DFT results

DFT-r2SCAN gives the V$_\text{O}$-Al$_\text{La}$ associate in A-lanthanum oxide (charge +1, at a 6-fold site of O, C1 but nearly Cs symmetry, local vibrational mode: the 3rd highest of 4, mostly of atoms other than the defect's Al) (remark: its lab check passed, but had no case like this) a harmonic isotopic shift on replacing ¹⁶O with ¹⁸O at a site 1.81 Å from the defect's Al of -13.7 1/cm.

DFT-r2SCAN predicts that the C$_\text{S}$-C$_\text{S}$ associate in 2H-tungsten disulfide (space group P6$_{3}$/mmc) (2H polytype, at the measured lattice, charge 0, D3h symmetry, local vibrational mode: the 3rd highest of 5, shared by the defect's C and C, 2-fold degenerate) has a ¹²C→¹³C isotope shift of the harmonic frequency with both defect C atoms substituted of -26.4 1/cm.

DFT-r2SCAN predicts that the Be$_\text{i}$-Mg$_\text{Ga}$ associate in α-gallium nitride (charge +1, Cs symmetry, local vibrational mode: the 8th highest of 8, mostly of atoms other than the defect's Be, in a phonon gap) (remark: its lab check passed, but had no case like this) has an isotope shift of the harmonic wavenumber (²⁶Mg in place of ²⁴Mg at a Mg 2.26 Å from the defect's Be) of -2.2 cm-1.

DFT-r2SCAN gives Cu on Zn's site next to interstitial Li in wurtzite ZnO (space group P63mc) (charge 0, Cs symmetry, local vibrational mode: the highest of 7, mostly of atoms other than the defect's Li) (remark: its lab check passed, but had no case like this) a ¹⁶O → ¹⁸O isotope shift of the harmonic frequency for a nearby O atom of -17.7 1/cm.

DFT-r2SCAN gives the P$_\text{Si}$-As$_\text{Si}$ associate in 4H-silicon carbide (4H polytype, charge 0, Cs symmetry, local vibrational mode: the highest of 2, mainly a stretch of C-P) (remark: the structure may be metastable in r2SCAN) a ¹²C→¹³C isotope shift of the harmonic frequency for one C atom 1.68 Å from the defect's P of -32.8 1/cm.

DFT-r2SCAN predicts that the Sr$_\text{Zr}$-N$_\text{O}$ associate in baddeleyite (zirconia) (charge +3, at a 3-fold site of O, C1 symmetry, local vibrational mode: the highest of 2) (remark: its lab check passed, but had no case like this) has a change in harmonic vibrational frequency on ¹⁵N labelling of the ¹⁴N atom of the defect of -23.5 1/cm and a harmonic isotopic shift on replacing ¹⁶O with ¹⁸O at a site 1.27 Å from the defect's N of -18.3 1/cm.

DFT-r2SCAN gives the N$_\text{As}$-Ga$_\text{As}$ associate in zinc-blende gallium arsenide (space group F-43m) (charge -1, Cs symmetry, local vibrational mode: the 3rd highest of 3) (remark: a nearby empty level may soften the modes too much; the cell may be too small) a change in harmonic vibrational frequency on ¹⁵N labelling of the ¹⁴N atom of the defect of -14.0 1/cm.

DFT-r2SCAN gives the O$_\text{i}$-N$_\text{Ge}$ associate in germanium-I (at the measured lattice, charge 0, C1 symmetry, local vibrational mode: the 4th highest of 4) (remark: the cell may be too small) a harmonic ¹⁶O → ¹⁸O isotope shift for the defect O atom of -13.0 1/cm and a change in harmonic vibrational frequency on ¹⁵N labelling of the ¹⁴N atom of the defect of -0.4 1/cm.

DFT-r2SCAN predicts that the H$_\text{i}$-Zr$_\text{Ga}$ associate in β-gallium oxide (space group C2/m) (charge 0, at a 6-fold site of Ga, Cs symmetry, local vibrational mode: the 2nd highest of 3) has a deuterium isotopic shift Δν in the harmonic approximation (D substituted for the defect H) of -338.9 1/cm, a harmonic isotopic frequency ratio ω_H/ω$_{D}$ (D substituted for the H atom of the defect) of 1.351 and a harmonic isotopic shift on replacing ¹⁶O with ¹⁸O at a site 2.25 Å from the defect's H of -3.3 1/cm.

DFT-r2SCAN gives the Si$_\text{In}$-Be$_\text{In}$ associate in ZB indium phosphide (charge 0, Cs symmetry, local vibrational mode: the 5th highest of 12 found about its light atoms) (remark: further local modes may be missing; the cell may be too small) a change in harmonic wavenumber when the defect's silicon-28 atom is replaced by silicon-30 of -7.7 1/cm.

DFT-r2SCAN predicts that the Sc$_\text{Hf}$-C$_\text{O}$ associate in HZO (space group Pc) (polar orthorhombic phase, Hf and Zr in alternate (001) planes, charge +2, at a 3-fold site of O, C1 symmetry, local vibrational mode: the 2nd highest of 2, mainly a stretch of O-C) (remark: its lab check passed, but had no case like this) has a ¹²C→¹³C isotope shift of the harmonic frequency for the defect's C atom of -21.9 1/cm and a harmonic isotopic shift on replacing ¹⁶O with ¹⁸O at a site 1.42 Å from the defect's C of -15.1 1/cm.

DFT-r2SCAN predicts that the Te$_\text{P}$-N$_\text{P}$ associate in zinc-blende gallium phosphide (charge +1, Cs symmetry, local vibrational mode: the 2nd highest of 3) has a change in harmonic vibrational frequency on ¹⁵N labelling of the ¹⁴N atom of the defect of -14.3 1/cm.

DFT-r2SCAN gives the O$_\text{i}$-Mo$_\text{In}$ associate in bixbyite indium oxide (charge 0, C1 symmetry, local vibrational mode: the 3rd highest of 6, mostly of atoms other than the defect's O) (remark: its lab check passed, but had no case like this) a harmonic ¹⁶O → ¹⁸O isotope shift for the defect O atom of -3.2 1/cm.

DFT-r2SCAN predicts that the P$_\text{Si}$-N$_\text{O}$ associate in zircon-type ZrSiO$_{4}$ (charge +1, Cs symmetry, local vibrational mode: the only one) (remark: its lab check passed, but had no case like this; may lie within the host's longitudinal optical band) has a change in harmonic vibrational frequency on ¹⁵N labelling of the ¹⁴N atom of the defect of -1.4 1/cm.